Calculated properties

formula & symmetry & system & theory & remark & ⁶⁹Ga isotropic hyperfine coupling [MHz] & axial hyperfine coupling constant b of ⁶⁹Ga (with A∥ = a + 2b) [MHz] \\
\hline
wurtzite GaN & P63mc & vacancy of N, charge 0, spin 1/2, about Cs symmetry, nucleus: Ga with 4 N at 1.94 to 1.95 Å, 3.2 Å from the atom with the most spin & DD-PBE0 on HSE06 geometries & the isotropic part lacks core polarization & 69.1 & 4.34 \\
β-gallium oxide & - & Fe incorporated on the Ga sublattice ($\mathrm{Fe_{Ga}}$), charge 0, spin 5/2, on the Ga site with 6 O at a mean 2.00 Å, about Cs symmetry, nucleus: Ga with 6 O at 1.94 to 2.07 Å, 3.05 Å from the atom with the most spin, mean of 2 alike & r2SCAN on HSE06 geometries & the isotropic part lacks core polarization; in a test radical the isotropic part was over 25% off the all-electron value & 4.67 & 0.71 \\